Simulation summary

Within PBEsol, diffusion of the pair of substitutional W and a vacancy on Ta sites along the (11-21) twin boundary in WC-type TaN (remark: not checked against measurements; not relaxed in its magnetic state) is found to have a migration barrier in the easiest direction minus the bulk's of -1.60 eV and a migration barrier in the easiest direction minus the bulk's, plus the segregation energy of -2.69 eV.
Within RPBE, diffusion of the Si self-interstitial along the coincidence interface of B20 CoSi(001) with Ti-terminated TiN(111) (commensurate 6:15 interface supercell, rotated 0°, TiN strained 1.5%/-2.4%) (remark: the same calculation in r2SCAN missed its lab check; an idealized interface; not relaxed in its magnetic state; the defect's lowest form includes an antisite, and might come apart; the interface was relaxed in a higher electronic state) is found to have a migration barrier in the easiest direction minus the bulk's of 0.95 eV.